Calculated properties

Calculations on the RuAl(110)/N/RuAl(110) sandwich (CsCl-type RuAl, 3.2 N atoms per nm²) (stacking from bottom to top, close-packed rows parallel) with r2SCAN (remark: an idealized interface; a lower structure may exist) yield a q_Bader(N), interlayer average of -1.76 e, a min. N-Al interatomic distance, d_min of 1.84 Å and a min. N-Ru interatomic distance, d_min of 2.08 Å.